First-principles data

With HSE06, we obtain for InRh2Zn (P4/mmm, No. 123) (biaxially strained by +2% in the (110) plane) (remark: without LO-TO splitting) a highest zone-center phonon of 207 cm⁻¹.

Calculations on CuF3 (copper trifluoride) (C2/m, No. 12) (biaxially strained by -2.4% in the (001) plane) with HSE06+D3(BJ) (remark: without LO-TO splitting) yield a highest zone-center phonon of 542 cm⁻¹.